Calculated properties

Compound  Space group  Case  Theory  Remark  Result
wurtzite GaN  P63mc  Li on Ga's site next to Mn on Ga's site, charge -2, spin 2, about Cs symmetry, nucleus: Ga with 4 N at 1.89 to 1.96 Å, 3.15 Å from the atom with the most spin, mean of 2 alike  DD-PBE0 on HSE06 geometries  -  ⁶⁹Ga nuclear quadrupole coupling eQV_zz/h -15.5 MHz; Voronoi spin population of the atom 0.016 electrons
the gas-phase protolysis SiH2F2 + H2 → SiH3F + HF  -  -  transition-state theory with Eckart tunneling on r²SCAN-D4//ωB97X-D3(BJ)  the same calculation in ωB97M-V missed its lab check on rates  log₁₀ of the second-order rate constant (cm³ molecule⁻¹ s⁻¹) in the infinite-pressure limit at 100 °C -44.4; log₁₀ of the second-order rate constant (cm³ molecule⁻¹ s⁻¹) in the infinite-pressure limit at 200 °C -37.5; log₁₀ of the second-order rate constant (cm³ molecule⁻¹ s⁻¹) in the infinite-pressure limit at 300 °C -33.0; log₁₀ of the second-order rate constant (cm³ molecule⁻¹ s⁻¹) in the infinite-pressure limit at 400 °C -29.9
gas-phase dissociative ionization e⁻ + Htriaz → (CH3)2CHNNNH + iPr⁺ + 2 e⁻  -  parent molecule: 1,3-diisopropyltriazene  CCSD(T)//ωB97X-D3(BJ)  -  minimum energy thermochemically required for the reaction at 0 K 10.75 eV
cubic diamond (C)  -  O$_{C}$-Mg$_{C}$ associate, charge +2, spin 1, about C3v symmetry, nucleus: C with 4 C at 1.48 to 1.55 Å, 1.48 Å from the atom with the most spin, mean of 3 alike  PBEsol on HSE06 geometries  -  isotropic HFCC for ¹³C -5.09 MHz; b(¹³C) (where A∥ = a + 2b) 1.15 MHz; Voronoi spin population of the atom 0.011 electrons